[r²SCAN] Ru diffusion along the Σ5 (310)[001] symmetric tilt grain boundary in fcc Cu (remark: this method missed its lab check): energy of substitutional Ru above the most favourable Ru configuration there = 0.00 eV, energy of substitutional Ru paired with an Cu-site vacancy, relative to the lowest-energy Ru state there = 0.70 eV, energy of interstitial or interstitialcy Ru above the most favourable Ru configuration there = 0.32 eV